HSE06@PBE gives the (0 1 0) face of strontium sulphite (SrSO3) (P2_1/m) (thickness t = 10.5 Å) an electron affinity of 1.3 eV. rev-vdW-DF2 gives the (0 1 0) face of Ti4W (P2_1/m) (thickness t = 4.6 Å) (remark: doubtful: it includes the strain energy of another functional's geometry) a specific surface energy of 2.2 J/m2. r2SCAN+D3(BJ)-ATM gives Ta substituting for V in NbVO5 (Pnma) (1 in 4) a ΔE_sub of -1.2 eV. TM predicts that the (1 1 0) face of half-Heusler ZrRuSb (thickness t = 11.1 Å) (remark: doubtful: it includes the strain energy of another functional's geometry) has a specific surface energy of 1.7 J/m2. WC gives a Vac_{Ni}[0] center in ScNiF5 (C2/c) (relative to the pure elements, supercell of 28 atoms) (remark: not the ground state; doubtful: it includes the strain energy of another functional's geometry) a formation enthalpy of 4.0 eV. LDA predicts that the (10-10) face of Hf2VC3 (P-3m1) (thickness t = 10.9 Å) has a work function φ of 3.5 eV. r2SCAN predicts that the (0 0 1) face of NbCo3 (Pmmn) (thickness t = 9.0 Å) has a density of states N(E) averaged over approximately EF ± 0.2 eV of 0.968 states/eV per atom, a spin polarization P close to the Fermi level of -53.71 % and a highest spin moment of any atom of 1.704 μ_B. HISS gives a (001)-cut slab of Mg6Pt5Ag (t_film ≈ 14 Å, surface ∥ parent {101}_tet, In replacing the outermost Mg) a theoretical band-gap energy of 0.0 eV. v2-sregTM gives a (001)-cut slab of ZrNb2Mo2 (with a thickness of about 9 Å, orientation given in the ordered crystal's own axes) a density of states N(E) averaged over approximately EF ± 0.2 eV of 1.141 states/eV per atom. r2SCAN gives TiRhPtCu (P-1) a θD from elastic constants of 401.0 K. OFR2 predicts that Ti3Nb3Ge4 (Amm2) has a density of states N(E) averaged over approximately EF ± 0.4 eV of 0.450 states/eV per atom. HSE06+D3(BJ) gives a Lu_{Y} center in YTeBr (Pmmn) (sublattice concentration 1/8) a theoretical largest Eg near the Fermi energy of 1.969 eV and a theoretical occupied-unoccupied gap of 1.969 eV. PBEsol predicts that a F_{O} center (site 1 of 2) in TaTi2O6 (P4_2/mnm) (sublattice concentration 1/24) has a ΔE_sub of 0.3 eV. PBEsol gives NbNiAl2 (P4/mmm) a ΔHf of -0.5 eV atom⁻¹. PBEsol gives LaAgW2O8 (I-4) an electron effective mass m* of 1.32 mₑ. PET-OMat-S (machine-learned potential) predicts that a Vac_{P}[0] center in Ba2AuP (R-3m) (relative to the pure elements, supercell of 28 atoms) has a formation enthalpy of 2.1 eV. r2SCAN+SOC gives the (1 1 0) face of MgAgSn (F-43m) (thickness t = 18.2 Å) a density of states N(E) averaged over approximately EF ± 0.2 eV of 0.386 states/eV per atom. PET-MAD-S 1.6 (machine-learned potential) gives Cs2WOBr2Cl3 (Fmm2) a modulus of rigidity (Hill average) of 6.20 GPa, a Young's modulus (Voigt–Reuss–Hill average) of 15.64 GPa, a largest normal-mode wavenumber at the simulation cell's Brillouin-zone center of 986.0 cm-1, an energy of mixing ΔE_mix (reference states: Cs2WOBr5 and Cs2WOCl5, both in space group I4mm) of 1.550 meV atom⁻¹, a Poisson's ratio νH in the Hill approximation of 0.260 and a longitudinal acoustic velocity (polycrystalline average) of 2.108 km s⁻¹. r2SCAN gives Ga substituting for Zn in HgZnSe2 (I-42d) (1 in 8) a ΔE_sub of 0.9 eV. r2SCAN gives the (010) surface of Hf3ZrC2N2 (C2/m) (8.1 Å film) a density of states N(E) averaged over approximately EF ± 0.2 eV of 0.311 states/eV per atom. PBEsol gives ZrTiAg8 (C2/m) (remark: doubtful: it relaxed to a cell whose proportions differ from the given one's by over 8%) a density of states N(E) averaged over approximately EF ± 0.4 eV of 0.492 states/eV per atom, a modulus of rigidity (Hill average) of 39.23 GPa, a Young's modulus (Voigt–Reuss–Hill average) of 106.4 GPa, a largest normal-mode wavenumber at the simulation cell's Brillouin-zone center of 237.2 cm-1, an energy of mixing ΔE_mix (reference states: ZrAg4 and TiAg4, both in space group Immm) of 1.266 meV atom⁻¹ and a Poisson's ratio νH in the Hill approximation of 0.356. LDA gives a Ga_{Al} center (next to 3 Ag and 9 Al) in AgAl (R-3m) (sublattice concentration 1/16) (remark: doubtful: it includes the strain energy of another functional's geometry) a ΔE_sub of 0.1 eV. r2SCAN+rVV10 predicts that the (11-20) face of YNi4ZnSn2 (R-3m) (thickness t = 10.5 Å) has a density of states N(E) averaged over approximately EF ± 0.2 eV of 0.592 states/eV per atom. HSE06 predicts that a (100)-cut slab of SrMgPd (thickness ≈ 8 Å, Au substituted for the outermost Pd) has a work function φ of 3.5 eV. HSE06 gives a Vac_{Cu}[0] center in Ti2MnPt2CuAl2 (P-4m2) (32-atom supercell) a density of states N(E) averaged over approximately EF ± 0.4 eV of 0.198 states/eV per atom. PBEsol predicts that the (11-20) surface of Sr2NiCu3Si2 (P3m1) (8.1 Å film) has a density of states N(E) averaged over approximately EF ± 0.2 eV of 0.517 states/eV per atom. optB88-vdW gives a Cd_{Ga} center in LaYPd5Ga2 (P4/mmm) (sublattice concentration 1/8) (remark: doubtful: it includes the strain energy of another functional's geometry) a ΔE_sub of 1.3 eV. HSE06 gives a Vac_{Na}[0] center in Na2Pd3O4 (Immm) (36-atom supercell) a theoretical occupied-unoccupied gap of 0.000 eV. rVV10 predicts that Sb6S2Te7 (P-1) has a cell parameter a of 4.303 Å, a b lattice parameter of 10.47 Å and a cell length c of 11.32 Å. PET-OMAD-S (machine-learned potential) gives Ti5ReMo2 (Pmm2) a modulus of rigidity (Hill average) of 41.76 GPa, a Young's modulus (Voigt–Reuss–Hill average) of 114.1 GPa, a largest normal-mode wavenumber at the simulation cell's Brillouin-zone center of 262.6 cm-1, an energy of mixing ΔE_mix (reference states: Ti5Mo3 and Ti5Re3, both in space group Pmm2) of -0.360 meV atom⁻¹, a Poisson's ratio νH in the Hill approximation of 0.366 and a longitudinal acoustic velocity (polycrystalline average) of 4.914 km s⁻¹. r2SCAN predicts that the (0 1 0) face of Ga2SeTe2 (Cc) (thickness t = 10.5 Å) has a specific surface energy of 0.5 J/m2. HISS+SOC gives the (0 1 0) face of K2PbSn2Se4 (C2/m) (thickness t = 6.2 Å) a theoretical Eg^dir of 1.532 eV.